Calculated properties

r²SCAN+rVV10 with dielectric-dependent hybrid r²SCAN band edges run on tetragonal ZnGeAs2(100)/tetragonal InGaAs2(001) [zincblende (100)] heterojunction, lattice match 3 (remark: not checked against measurements) finished: valence band lineup (film measured from the substrate) = 0.09 eV, conduction band lineup (film measured from the substrate) = 0.47 eV